First-principles data

Compound & Space group & Method & g(E_F) [per eV per atom] \\
\hline
Er2Rh3Ge5 & C2/c, #15 & r2SCAN meta-GGA & 0.44 \\
TaNiSe2 & P21/c & r²SCAN+rVV10 & 0.26 \\
Hf3VFe8 & R3m, #160 & r2SCAN meta-GGA & 0.68 \\
Pd2Au5Zn5 & C2/m, #12 & r2SCAN meta-GGA & 0.27 \\
NbCrRuZn & F-43m, #216 & r2SCAN meta-GGA & 0.051 \\
Mg3PdAu & Cmcm, #63 & r2SCAN meta-GGA & 0.28 \\
SrNi2As2 & P4/nmm, #129 & r2SCAN meta-GGA & 0.65 \\
V4Cr3Co & Pmmm & r2SCAN meta-GGA & 0.49 \\
Ba2PdAu3 & Pmm2, #25 & r2SCAN meta-GGA & 0.33 \\
MoNiP8 & P-31c & r2SCAN meta-GGA & 0.14 \\
Cu3ScTe4 & P-43m, #215 & r²SCAN+rVV10 & 0.89 \\
Mg2Ni2Ga3 & C2/m & r2SCAN meta-GGA & 0.28 \\
Ba6Ag5Zn & Cmmm, #65 & r2SCAN meta-GGA & 0.96 \\
BaOs2Si2 & Fddd & r2SCAN meta-GGA & 0.25 \\
Hf4CoSi & P4/mcc, #124 & r2SCAN meta-GGA & 0.97 \\
Dy2Ni2Al & Immm, #71 & r2SCAN meta-GGA & 0.56 \\